Q: What does scalar-relativistic LDA give for a free pair of neutral silicon and cesium atoms (lowest electronic state found, relative to the separated-atom limit) (remark: not checked against measurements)?
A: The interaction energy (2 Å apart) is 2.604 eV, the interaction energy (2.2 Å apart) is 0.564 eV, the interaction energy (2.4 Å apart) is -0.388 eV, the interaction energy (2.6 Å apart) is -1.200 eV and the interaction energy (2.8 Å apart) is -1.694 eV.

Task: estimate the scalar-relativistic Hartree-Fock result for a free pair of neutral germanium and barium atoms (lowest electronic state found, relative to the separated-atom limit) (remark: not checked against measurements).
Answer: interaction energy (0.3 Å apart) 10449.9 eV, interaction energy (0.35 Å apart) 7093.5 eV, interaction energy (0.4 Å apart) 4930.2 eV, interaction energy (0.45 Å apart) 3467.1 eV, interaction energy (0.5 Å apart) 2520.8 eV and interaction energy (0.6 Å apart) 1429.6 eV

Q: What does scalar-relativistic MP2 give for a free pair of neutral rhenium and lead atoms (lowest electronic state found, relative to the separated-atom limit) (remark: not checked against measurements)?
A: The interaction energy (0.45 Å apart) is 8066.3 eV, the interaction energy (1 Å apart) is 358.6 eV and the interaction energy (1.1 Å apart) is 230.6 eV.

Task: estimate the scalar-relativistic r2SCAN result for a free pair of neutral phosphorus and osmium atoms (lowest electronic state found, relative to the separated-atom limit) (remark: not checked against measurements; lacks spin-orbit coupling, which matters here).
Answer: interaction energy (0.9 Å apart) 194.8 eV, interaction energy (1 Å apart) 120.0 eV, interaction energy (1.1 Å apart) 73.60 eV, interaction energy (1.2 Å apart) 44.99 eV, interaction energy (1.3 Å apart) 26.92 eV and interaction energy (1.4 Å apart) 14.65 eV

Q: What does scalar-relativistic LDA give for an isolated pair of neutral H and Co atoms (lowest electronic state found, relative to the separate atoms) (remark: not checked against measurements)?
A: The interaction energy (1.2 Å apart) is -2.340 eV.

Task: estimate the scalar-relativistic r2SCAN result for a free pair of neutral boron and aluminum atoms (lowest electronic state found, relative to the separated-atom limit) (remark: not checked against measurements).
Answer: interaction energy (1.3 Å apart) 6.773 eV, interaction energy (1.4 Å apart) 3.396 eV, interaction energy (1.5 Å apart) 1.062 eV, interaction energy (1.6 Å apart) -0.485 eV and interaction energy (1.8 Å apart) -2.020 eV

Task: estimate the scalar-relativistic CCSD(T) result for a free pair of neutral sulfur and rhenium atoms (lowest electronic state found, relative to the separated-atom limit) (remark: not checked against measurements).
Answer: interaction energy (0.9 Å apart) 202.6 eV

Q: What does scalar-relativistic CCSD(T) give for an isolated neutral Mo–Mo atom pair (lowest electronic state found, relative to the separated-atom limit) (remark: not checked against measurements; less sure, as one determinant describes the pair poorly)?
A: The interaction energy (1.6 Å apart) is 1.164 eV and the interaction energy (1.8 Å apart) is -2.791 eV.

Task: estimate the scalar-relativistic LDA result for an isolated pair of neutral Ti and Os atoms (lowest electronic state found, relative to the separate atoms) (remark: not checked against measurements).
Answer: interaction energy (0.7 Å apart) 657.0 eV, interaction energy (0.8 Å apart) 370.3 eV and interaction energy (0.9 Å apart) 211.8 eV

Q: What does scalar-relativistic Hartree-Fock give for an isolated pair of neutral Be and Cl atoms (lowest electronic state found, relative to the separate atoms) (remark: not checked against measurements)?
A: The interaction energy (0.3 Å apart) is 773.2 eV, the interaction energy (0.35 Å apart) is 543.9 eV, the interaction energy (0.4 Å apart) is 390.6 eV, the interaction energy (0.45 Å apart) is 286.9 eV, the interaction energy (0.5 Å apart) is 215.7 eV and the interaction energy (0.6 Å apart) is 130.9 eV.

Q: What does scalar-relativistic CCSD(T) give for a free pair of neutral chlorine and selenium atoms (lowest electronic state found, relative to the separated-atom limit) (remark: not checked against measurements)?
A: The interaction energy (1.5 Å apart) is 8.180 eV, the interaction energy (1.6 Å apart) is 3.634 eV, the interaction energy (1.8 Å apart) is -0.921 eV and the interaction energy (2 Å apart) is -2.385 eV.

Task: estimate the scalar-relativistic ωB97M-V result for a free pair of neutral boron and sulfur atoms (lowest electronic state found, relative to the separated-atom limit) (remark: not checked against measurements).
Answer: interaction energy (0.07 Å apart) 10365.0 eV, interaction energy (0.1 Å apart) 6155.6 eV, interaction energy (0.125 Å apart) 4332.0 eV, interaction energy (0.15 Å apart) 3210.1 eV, interaction energy (0.2 Å apart) 1958.3 eV and interaction energy (0.25 Å apart) 1291.9 eV

Q: What does scalar-relativistic LDA give for a free pair of neutral oxygen and cadmium atoms (lowest electronic state found, relative to the separated-atom limit) (remark: not checked against measurements)?
A: The interaction energy (0.5 Å apart) is 774.0 eV, the interaction energy (0.6 Å apart) is 423.4 eV, the interaction energy (0.7 Å apart) is 241.3 eV, the interaction energy (0.8 Å apart) is 142.9 eV, the interaction energy (0.9 Å apart) is 86.37 eV and the interaction energy (1 Å apart) is 52.24 eV.

Task: estimate the scalar-relativistic Hartree-Fock result for a free pair of neutral yttrium and silver atoms (lowest electronic state found, relative to the separated-atom limit) (remark: not checked against measurements).
Answer: interaction energy (0.7 Å apart) 917.1 eV, interaction energy (0.8 Å apart) 550.3 eV, interaction energy (0.9 Å apart) 330.6 eV, interaction energy (1 Å apart) 203.8 eV, interaction energy (1.1 Å apart) 129.4 eV and interaction energy (1.2 Å apart) 84.12 eV

Task: estimate the scalar-relativistic PBE0 result for a free pair of neutral magnesium and zirconium atoms (lowest electronic state found, relative to the separated-atom limit) (remark: not checked against measurements).
Answer: interaction energy (0.5 Å apart) 986.0 eV, interaction energy (0.6 Å apart) 549.9 eV, interaction energy (0.7 Å apart) 325.4 eV, interaction energy (0.8 Å apart) 207.2 eV, interaction energy (0.9 Å apart) 140.0 eV and interaction energy (1 Å apart) 97.37 eV

Task: estimate the scalar-relativistic r2SCAN result for a free pair of neutral molybdenum and indium atoms (lowest electronic state found, relative to the separated-atom limit) (remark: not checked against measurements).
Answer: interaction energy (1.4 Å apart) 46.22 eV, interaction energy (1.5 Å apart) 30.85 eV, interaction energy (1.6 Å apart) 20.47 eV, interaction energy (1.8 Å apart) 8.804 eV, interaction energy (2 Å apart) 3.392 eV and interaction energy (2.2 Å apart) 0.735 eV

Task: estimate the scalar-relativistic ωB97M-V result for a free pair of neutral chromium and gold atoms (lowest electronic state found, relative to the separated-atom limit) (remark: not checked against measurements).
Answer: interaction energy (2.2 Å apart) -1.463 eV

Task: estimate the scalar-relativistic ωB97M-V result for an isolated pair of neutral Be and Fe atoms (lowest electronic state found, relative to the separate atoms) (remark: not checked against measurements).
Answer: interaction energy (0.8 Å apart) 45.34 eV, interaction energy (0.9 Å apart) 26.97 eV, interaction energy (1 Å apart) 16.72 eV, interaction energy (1.1 Å apart) 10.85 eV, interaction energy (1.2 Å apart) 6.952 eV and interaction energy (1.3 Å apart) 4.421 eV

Q: What does scalar-relativistic CCSD(T) give for a free pair of neutral scandium and gallium atoms (lowest electronic state found, relative to the separated-atom limit) (remark: not checked against measurements)?
A: The interaction energy (0.5 Å apart) is 1166.9 eV, the interaction energy (0.6 Å apart) is 623.1 eV, the interaction energy (0.7 Å apart) is 363.7 eV, the interaction energy (0.8 Å apart) is 228.0 eV, the interaction energy (0.9 Å apart) is 148.6 eV and the interaction energy (1 Å apart) is 98.26 eV.

Task: estimate the scalar-relativistic Hartree-Fock result for a free pair of neutral yttrium and molybdenum atoms (lowest electronic state found, relative to the separated-atom limit) (remark: not checked against measurements).
Answer: interaction energy (1.3 Å apart) 52.60 eV, interaction energy (1.4 Å apart) 34.23 eV, interaction energy (1.5 Å apart) 22.50 eV, interaction energy (1.6 Å apart) 14.79 eV, interaction energy (1.8 Å apart) 6.826 eV and interaction energy (2 Å apart) 3.701 eV

Task: estimate the scalar-relativistic PBE0 result for a free pair of neutral bromine and iodine atoms (lowest electronic state found, relative to the separated-atom limit) (remark: not checked against measurements).
Answer: interaction energy (0.3 Å apart) 10856.3 eV, interaction energy (0.35 Å apart) 7409.6 eV, interaction energy (0.4 Å apart) 5157.1 eV, interaction energy (0.45 Å apart) 3644.9 eV, interaction energy (0.5 Å apart) 2664.8 eV and interaction energy (0.6 Å apart) 1533.4 eV

Q: What does scalar-relativistic PBE0 give for an isolated pair of neutral Cl and As atoms (lowest electronic state found, relative to the separate atoms) (remark: not checked against measurements)?
A: The interaction energy (0.2 Å apart) is 10477.9 eV, the interaction energy (0.25 Å apart) is 6441.4 eV, the interaction energy (0.3 Å apart) is 4164.0 eV, the interaction energy (0.35 Å apart) is 2833.3 eV, the interaction energy (0.4 Å apart) is 2020.0 eV and the interaction energy (0.45 Å apart) is 1490.6 eV.

Q: What does scalar-relativistic MP2 give for a free pair of neutral yttrium and rhenium atoms (lowest electronic state found, relative to the separated-atom limit) (remark: not checked against measurements; lacks spin-orbit coupling, which matters here)?
A: The interaction energy (1.1 Å apart) is 136.2 eV, the interaction energy (1.2 Å apart) is 83.25 eV, the interaction energy (1.3 Å apart) is 50.12 eV, the interaction energy (1.4 Å apart) is 29.17 eV and the interaction energy (2.2 Å apart) is -1.955 eV.

Task: estimate the scalar-relativistic ωB97M-V result for a free pair of neutral xenon and gold atoms (lowest electronic state found, relative to the separated-atom limit) (remark: not checked against measurements).
Answer: interaction energy (2.6 Å apart) 0.252 eV and interaction energy (2.8 Å apart) 0.050 eV